SevenNet-0 (machine-learned potential) run on orthorhombic ordered Mg0.5Cd0.5CuO2 in Cmmm (remark: doubtful: the cell and its end members may not have kept one structure) finished: mixing enthalpy with respect to Cmmm MgCd3O4 and Cmmm MgCu3O4 = 41.96 meV per atom